Simulation summary

At the r2SCAN on HSE06 geometries level, the Hf–H complex (Hf(Si)–Hᵢ) in quartz (SiO₂) (P3₂21) (charge 0, spin 1/2, about C1 symmetry, nucleus: O with 2 Si at 1.61 to 1.62 Å, 2.33 Å from the atom with the most spin, mean of 2 alike) (remark: this charge is never the stable one; in a test radical the isotropic part was over 25% off the all-electron value) shows an isotropic ¹⁷O hyperfine coupling a of -19.5 MHz and an axial ¹⁷O hyperfine coupling b (A∥ = a + 2b) of -5.42 MHz. At the HSE level, La on Hf's site next to a vacancy of O in monoclinic HfO2 (P21/c) (charge 0, spin 1/2, on the O site with 3 Hf at a mean 2.08 Å, about C1 symmetry, nucleus: O with 4 Hf at 2.15 to 2.29 Å, 2.17 Å from the atom with the most spin) shows an isotropic ¹⁷O hyperfine coupling a of -19.1 MHz, an axial ¹⁷O hyperfine coupling b (A∥ = a + 2b) of -5.55 MHz, a quadrupole coupling eQVzz/h of ¹⁷O of 0.54 MHz, a field-gradient asymmetry η of 0.46, a net spin on the atom (in its Voronoi cell) of 0.087 electrons and a net s spin on the atom (in its PAW sphere) of 0.002 electrons.